Computed values

formula	space group	case	method	remark	E_f [eV]
zircon-type BNbO4	-	neutral vacancy on the Nb sublattice, relative to the pure elements, supercell of 36 atoms	PBEsol	-	17.40
Y3Au3Sb4	I-43d	neutral vacancy on the Y sublattice, relative to the pure elements, supercell of 40 atoms	r2SCAN	-	4.58
ZnCd2Hg3S3Te3	Cm	neutral Te on the Hg site (site 1 of 2), relative to the pure elements, supercell of 36 atoms	PBEsol	-	1.73
GaAl3N4	Cm	neutral vacancy on the N sublattice (site 6 of 8), relative to the pure elements, supercell of 32 atoms	r2SCAN	doubtful: it includes the strain energy of another functional's geometry	5.96
NbMoAl10	P312	neutral vacancy on the Al sublattice (site 5 of 5), relative to the pure elements, supercell of 36 atoms	PET-MAD-S 1.6 (machine-learned potential)	-	1.77
MgZn7O8	P3m1	neutral vacancy on the Zn sublattice (site 5 of 7), relative to the pure elements, supercell of 48 atoms	MACE-MPA-0 (machine-learned potential)	-	4.43
Al4Sb3As	P-43m	neutral Sb on the As site, relative to the pure elements, supercell of 32 atoms	MACE-MPA-0 (machine-learned potential)	-	0.51
chalcopyrite magnesium silicon arsenide	-	neutral vacancy on the Mg sublattice, relative to the pure elements, supercell of 32 atoms	MACE-MPA-0 (machine-learned potential)	-	2.30
Ag2Li4BiSb	P4/nmm	neutral Bi on the Sb site, relative to the pure elements, supercell of 32 atoms	PBE+D3(BJ)	doubtful: it includes the strain energy of another functional's geometry	0.33
strontium digallide	P6/mmm	neutral vacancy on the Sr sublattice, strontium-rich, 24 atoms/cell	PBEsol	-	3.32
defect chalcopyrite CdIn2Te4	I-4	neutral Li interstitial, 35-atom cell, from the pure elements	RPBE	doubtful: it includes the strain energy of another functional's geometry	-0.41
α-cristobalite SiO2	P41212	neutral F interstitial, 24-atom cell, O-rich	PBE	doubtful: it includes the strain energy of another functional's geometry	0.74
Sn2SSe2Te	P3m1	neutral vacancy on the Te sublattice, relative to the pure elements, supercell of 24 atoms	revPBE+D3(BJ)	doubtful: it includes the strain energy of another functional's geometry	0.95
SnSi4C5	R3m	neutral vacancy on the C sublattice (site 4 of 5), relative to the pure elements, supercell of 40 atoms	r2SCAN	doubtful: it includes the strain energy of another functional's geometry	3.52
PdTe2	P-3m1	neutral H interstitial, 27-atom cell, Pd-rich	SevenNet-l3i5 (machine-learned potential)	-	0.68
NbWS3Se	P3m1	neutral S on the W site, relative to the pure elements, supercell of 24 atoms	PET-OMAD-S (machine-learned potential)	doubtful: it includes the strain energy of another functional's geometry	4.57
Cu6AlSn	Pmm2	neutral vacancy on the Al sublattice, relative to the pure elements, supercell of 32 atoms	PBE	doubtful: it includes the strain energy of another functional's geometry	2.25
Cd2Zn3S5	Cm	neutral interstitial Zn, relative to the pure elements, supercell of 30 atoms	PBE	doubtful: it includes the strain energy of another functional's geometry	2.85
InGaPSb	R3m	neutral Ga on the In site, (0001) biaxial strain ε = -0.75% (indexed on the ordered crystal's axes), 28 atoms per cell, elemental reference states	revTPSS	doubtful: it includes the strain energy of another functional's geometry	-0.20
RuIr	R-3m	neutral vacancy on the Ir sublattice, ruthenium-rich, 32 atoms/cell	PET-OMat-S (machine-learned potential)	-	2.56
AuAlSb4O12	P2/m	neutral Sb vacancy (site 1 of 2), 36-atom cell, from the pure elements	PBEsol	doubtful: it includes the strain energy of another functional's geometry	5.87
BeGeCTe	I212121	neutral Te vacancy, under +3% of biaxial strain in the (010) plane (on the ordered crystal's own axes), 32-atom cell, from the pure elements	MACE-MPA-0 (machine-learned potential)	-	-0.12
LaCoAl4	Pmma	neutral Al on the Co site, relative to the pure elements, supercell of 24 atoms	RPBE	doubtful: it includes the strain energy of another functional's geometry	2.82
Hf3TiN4	I4/mmm	neutral interstitial C, relative to the pure elements, supercell of 32 atoms	PET-OMAD-S (machine-learned potential)	doubtful	4.49